Crystal & Functional & Remark & log10 of the forward rate constant in s⁻¹ at 200 °C & log10 of the forward rate constant in s⁻¹ at 300 °C & log10 of the forward rate constant in s⁻¹ at 400 °C & log10 of the reverse rate constant in s⁻¹ at 300 °C, per site at unit coverages \\
\hline
*CH3CH2CH2 → *CH3CH2CH + *H over Ru(10-11) & harmonic transition-state theory on r2SCAN+rVV10//rev-vdW-DF2 & the same calculation in rev-vdW-DF2 missed its lab check on barriers & 9.4 & 10.1 & 10.6 & 4.5 \\